{"compound": "TS3 for Si–Ge bond cleavage in SiH(GeH3)F-GeH3 (SiGe cluster model) by aqueous OH⁻", "system": "3 further explicit waters, etchant at 1 mol/L, associative path; at this point: H transfer", "method": "B3LYP-D4/C-PCM", "distance between the central Si and the leaving Ge [Å]": 4.138, "imag. freq. (abs. value) [cm^-1]": 1171}
{"compound": "first intermediate in the aqueous cleavage of the Si-Ge bond of Si(GeH3)(OH)2-GeH3 (a cluster model of SiGe) by HF2⁻ with NH4⁺", "system": "3 further explicit waters, etchant at 1 mol/L, its parts already together, associative path; at this point: adduct", "method": "B3LYP-D4/C-PCM", "distance between the central Si and the leaving Ge [Å]": 2.402, "d(Si–F) of the new bond [Å]": 1.880, "entering group–reaction centre–leaving group bond angle [degrees]": 85}
{"compound": "third transition state in the aqueous oxidation of the Si-Ge bond of SiH2(OH)-GeH3 (a cluster model of SiGe) by H2O2", "system": "3 further explicit waters, etchant at 1 mol/L, multistep oxidation; at this point: Ge-O forms, Si-Ge breaks, O-O breaks and H transfer", "method": "B3LYP-D4/C-PCM", "distance between the central Si and the leaving Ge [Å]": 2.519, "imag. freq. (abs. value) [cm^-1]": 448}
{"compound": "transition state in the aqueous cleavage of the Si-Ge bond of SiH2(GeH3)-GeH3 (a cluster model of SiGe) by HF with HCl", "system": "3 further explicit waters, etchant at 1 mol/L, its parts already together, direct path with no adduct; at this point: Si-F forms, Si-Ge breaks and 3 H transfers", "method": "B3LYP-D4/C-PCM", "distance between the central Si and the leaving Ge [Å]": 2.815, "imag. freq. (abs. value) [cm^-1]": 77, "forming Si–F bond distance [Å]": 1.752, "angle of the bond being formed to the leaving-group bond [degrees]": 170}
{"compound": "second transition state in the aqueous oxidation of the Si-Ge bond of Si(OH)3-GeH3 (a cluster model of SiGe) by peracetic acid", "system": "3 further explicit waters, etchant at 1 mol/L, multistep oxidation; at this point: H transfer", "method": "B3LYP-D4/C-PCM", "distance between the central Si and the leaving Ge [Å]": 2.420, "imag. freq. (abs. value) [cm^-1]": 567}
{"compound": "the second transition state in the aqueous cleavage of the Si-Ge bond of SiH(GeH3)(OH)-GeH3 (a cluster model of SiGe) by OH⁻", "system": "3 further explicit waters, etchant at 1 mol/L, associative path; at this point: Si-Ge breaks", "method": "B3LYP-D4/C-PCM", "distance between the central Si and the leaving Ge [Å]": 3.126, "imag. freq. (abs. value) [cm^-1]": 67}
{"compound": "first transition state in the aqueous cleavage of the Si-Ge bond of Si(GeH3)(OH)2-GeH3 (a cluster model of SiGe) by two HF", "system": "3 further explicit waters, etchant at 1 mol/L, its parts already together, associative path; at this point: Si-F forms", "method": "B3LYP-D4/C-PCM", "distance between the central Si and the leaving Ge [Å]": 2.389, "imag. freq. (abs. value) [cm^-1]": 81, "forming Si–F bond distance [Å]": 2.261, "angle of the bond being formed to the leaving-group bond [degrees]": 81}
{"compound": "first transition state in the aqueous oxidation of the Si-Ge bond of SiH3-GeH3 (a cluster model of SiGe) by H2O2", "system": "3 further explicit waters, etchant at 1 mol/L, multistep oxidation; at this point: Si-O forms and 2 H transfers", "method": "B3LYP-D4/C-PCM", "distance between the central Si and the leaving Ge [Å]": 2.406, "imag. freq. (abs. value) [cm^-1]": 209, "forming Si–O bond distance [Å]": 2.077, "angle of the bond being formed to the leaving-group bond [degrees]": 84}
{"compound": "the second intermediate in the aqueous cleavage of the Si-Ge bond of Si(GeH3)F2-GeH3 (a cluster model of SiGe) by F⁻", "system": "3 further explicit waters, etchant at 1 mol/L, associative path; at this point: with the bond broken and a new group on the center", "method": "B3LYP-D4/C-PCM", "distance between the central Si and the leaving Ge [Å]": 4.267}
{"compound": "second transition state in the aqueous oxidation of the Si-Ge bond of Si(GeH3)(OH)2-GeH3 (a cluster model of SiGe) by ClO⁻", "system": "3 further explicit waters, etchant at 1 mol/L, multistep oxidation; at this point: Ge-O forms, Si-Ge breaks and O-Cl breaks", "method": "B3LYP-D4/C-PCM", "distance between the central Si and the leaving Ge [Å]": 2.471, "imag. freq. (abs. value) [cm^-1]": 212}
{"compound": "second transition state in the aqueous oxidation of the Si-Ge bond of Si(GeH3)F2-GeH3 (a cluster model of SiGe) by H2O2", "system": "3 further explicit waters, etchant at 1 mol/L, multistep oxidation; at this point: Ge-O forms, Si-Ge breaks, O-O breaks and 2 H transfers", "method": "B3LYP-D4/C-PCM", "distance between the central Si and the leaving Ge [Å]": 2.535, "imag. freq. (abs. value) [cm^-1]": 415}
{"compound": "second intermediate in the aqueous cleavage of the Si-Ge bond of Si(OSiH3)(GeH3)2-GeH3 (a cluster model of SiGe under its native oxide) by HF2⁻", "system": "3 further explicit waters, etchant at 1 mol/L, associative path; at this point: with the bond broken and a new group on the center", "method": "B3LYP-D4/C-PCM", "distance between the central Si and the leaving Ge [Å]": 3.962, "d(Si–F) of the new bond [Å]": 1.648, "entering group–reaction centre–leaving group bond angle [degrees]": 170}
{"compound": "the first transition state in the aqueous cleavage of the Si-Ge bond of SiH(GeH3)2-GeH3 (a cluster model of SiGe) by HF", "system": "3 further explicit waters, etchant at 1 mol/L, associative path; at this point: Si-F forms and 2 H transfers", "method": "B3LYP-D4/C-PCM", "distance between the central Si and the leaving Ge [Å]": 2.524, "imag. freq. (abs. value) [cm^-1]": 390, "forming Si–F bond distance [Å]": 1.932, "angle of the bond being formed to the leaving-group bond [degrees]": 177}
{"compound": "the intermediate in the aqueous cleavage of the Si-Ge bond of SiHF2-GeH3 (a cluster model of SiGe) by water", "system": "3 further explicit waters, in pure water, associative path; at this point: adduct", "method": "B3LYP-D4/C-PCM", "distance between the central Si and the leaving Ge [Å]": 2.400, "d(Si–O) of the new bond [Å]": 1.713, "entering group–reaction centre–leaving group bond angle [degrees]": 117}
{"compound": "first intermediate in the aqueous cleavage of the Si-Ge bond of SiH2(GeH3)-GeH3 (a cluster model of SiGe) by water (helped by ethylenediamine)", "system": "3 further explicit waters, etchant at 1 mol/L, associative path; at this point: adduct", "method": "B3LYP-D4/C-PCM", "distance between the central Si and the leaving Ge [Å]": 2.821, "d(Si–O) of the new bond [Å]": 1.781, "entering group–reaction centre–leaving group bond angle [degrees]": 171}
{"compound": "second transition state of Si-Ge bond rupture in the wet etching of SiGe by aqueous HF2⁻ (cluster model SiH(SiH3)2-GeH3)", "system": "3 further explicit waters, etchant at 1 mol/L, associative path; at this point: Si-Ge breaks and 2 H transfers", "method": "B3LYP-D4/C-PCM", "distance between the central Si and the leaving Ge [Å]": 3.926, "imag. freq. (abs. value) [cm^-1]": 1234}